AuAl in P21/m by RPBE (remark: not checked against measurements) => G/A (ballistic) across (111) 0.543 ×10¹⁵ S/m², ⟨G/A⟩ in the ballistic limit, averaged over all plane normals 0.556 ×10¹⁵ S/m²
surface reaction Al(CH₃CH(CH₂)CH₃)2(ads) + Ta(CH₃)₃Cl₂(ads) → Al(CH₃CH(CH₂)CH₃)2Cl(ads) + Ta(CH₃)₃Cl(ads) on Al-terminated Al₃Ta(110) by r2SCAN+rVV10//rev-vdW-DF2 (remark: this method puts whole depositions too far uphill; an adsorbed state has a lower form, perhaps behind a barrier; a pose with a barely broken bond is lower) => ΔE_rxn (species adsorbed separately) -2.30 eV
CaIrIn₄ in #51, crystal structure from r²SCAN, cell edges b, c, a in order of increasing length by LAK => G/A (ballistic) across (001) 0.206 ×10¹⁵ S/m², G/A (ballistic) across (100) 0.205 ×10¹⁵ S/m², G/A (ballistic) across (010) 0.308 ×10¹⁵ S/m², G/A (ballistic) across (110) 0.294 ×10¹⁵ S/m², G/A (ballistic) across (101) 0.215 ×10¹⁵ S/m², G/A (ballistic) across (011) 0.294 ×10¹⁵ S/m²
carbon in #227, sheared along [11̄0] on (110), cell otherwise free to relax by r²SCAN => volumetric strain at a shear strain of 21% 0.4 %, volumetric strain at a shear strain of 24.5% 0.6 %, volumetric strain at a shear strain of 28% 0.9 %, volumetric strain at a shear strain of 31.5% 1.3 %, volumetric strain at a shear strain of 35% 1.7 %, volumetric strain at a shear strain of 38.5% 2.3 %
the transition state of the gas-phase ligand exchange BF3 + BCl3 → BClF2 + BCl2F, singlet path, step 1 of 2 by ωB97X-D3(BJ) => magnitude of the imaginary wavenumber 167 cm-1, total Hirshfeld charge of the reactant 1 fragment -0.03 e
a-SiO₂ with a surface OH coverage of 4.1 per nm², reaction [C6H4N3]* + HfCl4 → Cl* + [C6H4N3]HfCl3 at a full inhibitor layer of benzotriazole (bound by benzotriazole + OH* → C6H4N3* + H2O; 2.1 per nm²), 1.45 nm² supercell by ωB97M-V//r2SCAN+rVV10 (remark: not checked against measurements; an unconfirmed saddle; one patch of a glass that a learned potential made; the slab has a lower form) => transition-state level, with the zero of energy at the separated reactants 0.21 eV, barrier height measured from the adsorbed state 1.43 eV
α-Al2O3 in R-3c, Zr on Al's site, charge +1 by r2SCAN + T-matrix (remark: not checked against measurements; the defect's scattering is probably a little low; a weak resonance can come from the cell's size) => phonon frequency at the scattering resonance 4.1 THz
amorphous Ga-Zn-O with Ga:Zn = 1:2, O atom (bonded to 2 Ga and 1 Zn; 2.34 Å from the defect) at an O vacancy (charge +2; the missing O was bonded to 4 Zn; nearest metals Zn at 2.1 Å, Zn at 2.4 Å, Zn at 2.5 Å, Zn at 2.9 Å and Ga at 3.0 Å) by r²SCAN (remark: such values missed their lab check; a learned potential made the glass; includes a lasting rearrangement of the glass) => ¹⁷O quadrupolar coupling constant C_Q 3.06 MHz, EFG asymmetry parameter η 0.59
cobalt monoaluminide in #221, freestanding [100]-oriented nanowire, 0.96 nm in diameter,, wire stoichiometry Al₉Co₉, 18 atoms in the 1D unit cell by GGA-PBEsol (remark: this method missed its lab check on elements' work functions) => WF 4.38 eV
W adatom on freestanding pristine 1H-WSe₂ monolayer, biaxially stretched by 4% by rev-vdW-DF2 on r2SCAN+rVV10 geometries (remark: not checked against measurements; the top is a crossing of two electronic states; assumes that the spin changes freely) => trans-sheet penetration energy barrier measured from the deepest adsorption or binding site 3.89 eV
low-density a-InGaZnO₄ (ρ = 5.24 g/cm³), Ga atom (bonded to 4 O at 1.79 to 1.87 Å), quenched structure 2, no defects by r²SCAN (remark: such values missed their lab check; a learned potential made the glass) => C_Q (e²qQ/h) of ⁷¹Ga -19.8 MHz, EFG asymmetry parameter η 0.89
anatase TiO2 with 1 Hf for Ti in 8 formula units, (101) film at +2% biaxial strain, space group P1 by DD-PBE0 on r2SCAN+rVV10 geometries (remark: not checked against measurements) => calculated Eg 3.64 eV